Calculated properties

1. Hg$_2$Cd$_2$SSe$_2$Te [Amm2]: WC (remark: doubtful: it includes the strain energy of another functional's geometry) formation energy -0.34 eV/atom
2. titanium orthosilicate (TiSiO$_4$) [I4$_1$md]: r²SCAN+rVV10 formation energy -3.08 eV/atom
3. Sc3ZrTi2Co6 [Cmmm]: DFT-PBEsol formation energy -0.38 eV/atom
4. AuCo$_3$Ca$_2$ [R$\bar{3}$m]: DFT-PBEsol formation energy -0.08 eV/atom
5. Na$_2$AsF$_5$ [I4mm]: SCAN+rVV10 formation energy -2.56 eV/atom
6. Nb$_4$GeC$_2$Sb [P$\bar{6}$m2]: LAK (remark: doubtful: it includes the strain energy of another functional's geometry) formation energy -0.48 eV/atom
7. Ga$_4$BP$_5$ [R3m]: AM05 (remark: doubtful: it includes the strain energy of another functional's geometry) formation energy -0.26 eV/atom
8. NiCoLa$_2$S$_6$ [R$\bar{3}$]: hybrid DFT (HSE06) formation energy -1.26 eV/atom
9. cobalt orthovanadate (Co$_3$V$_2$O$_8$) [P$\bar{1}$]: DFT (r2SCAN) formation energy -1.91 eV/atom
10. ZnNi$_2$Pd [P4/mmm]: hybrid DFT (HSE06) formation energy -0.34 eV/atom
11. ordered Cd$_{0.25}$Zn$_{0.75}$O [R$\bar{3}$m]: hybrid DFT (HSE06) formation energy -1.29 eV/atom
12. ScGeO [P4/nmm]: SevenNet-0 (machine-learned potential) (remark: doubtful: it relaxed to a cell whose proportions differ from the given one's by over 8%) formation energy -1.94 eV/atom
13. Au$_4$Ti [I4/mmm]: vdW-DF-cx (remark: doubtful: it relaxed to a cell whose proportions differ from the given one's by over 8%) formation energy -0.05 eV/atom
14. Ga$_3$Cd$_3$As$_3$SeS$_2$ [Cm]: hybrid DFT (HSE06) formation energy -0.60 eV/atom
15. TaZrVO$_6$ [P4$_2$nm]: DFT-PBEsol formation energy -2.89 eV/atom
16. Pb$_2$SrS$_3$ [P$\bar{3}$m1]: PET-MAD-S 1.6 (machine-learned potential) formation energy -1.30 eV/atom
17. LiMgBO3 [P-1]: SevenNet-0 (machine-learned potential) formation energy -2.55 eV/atom
18. Rh$_3$Si [I4/mcm]: hybrid DFT (HSE06) (remark: doubtful: it includes the strain energy of another functional's geometry) formation energy -0.66 eV/atom
19. Cr2Sn3Ge [Amm2]: hybrid DFT (HSE06) formation energy 0.72 eV/atom
20. ZnCdMg$_2$Te$_4$ [P$\bar{4}$m2]: SCAN (remark: doubtful: it includes the strain energy of another functional's geometry) formation energy -0.72 eV/atom
21. ordered Ga$_{0.25}$In$_{0.75}$As [P2/m]: DFT-PBEsol formation energy 0.00 eV/atom
22. CaSrCl$_2$Br$_2$ [P$\bar{1}$]: DFT (LDA) (remark: doubtful: it includes the strain energy of another functional's geometry) formation energy -2.53 eV/atom
23. TiVN [P4/mmm]: DFT (r2SCAN) formation energy -1.20 eV/atom
24. NaC$_2$O$_2$ [C2/m]: MACE-MPA-0 (machine-learned potential) (remark: doubtful) formation energy -1.17 eV/atom